DFT results

| Crystal | Case | Method | Remark | O 1s XPS binding energy shift vs. the mean over O atoms in the defect-free film [eV] |
|---|---|---|---|---|
| low-density a-InGaZnO4 model with ρ = 4.75 g·cm⁻³ | O atom (of a hydroxyl; neighbours Zn at 1.95 Å (which has 3 O), In at 2.13 Å (4 O); H at 0.974 Å; 0.97 Å from the defect) at an O vacancy holding two H (charge +2; as one H on metal and a hydroxyl; the missing O was bonded to 2 In and 1 Ga; nearest metals Ga at 1.7 Å, In at 2.0 Å, In at 2.3 Å, In at 3.6 Å and Zn at 4.6 Å) | LAK ΔSCF on r²SCAN geometries | a learned potential made the glass; without the cell's charged background, about 0.2 eV higher per unit of positive charge | 1.80 |